DFT results

Formula; Symmetry; System; Theory; Remark; Highest phonon wavenumber at q = 0 (without LO–TO splitting) [1/cm]
HgCdSeTe; Pmm2; on the lattice of HgZnSeTe; PBE+D3(BJ); without LO-TO splitting; 219